At the r²SCAN level, Ga₂Mg₃RhY₃ (P-62m, no. 189) shows an interband imaginary permittivity ε″ at 3 eV of 9.0 and an interband imaginary permittivity ε″ at 5 eV of 6.5.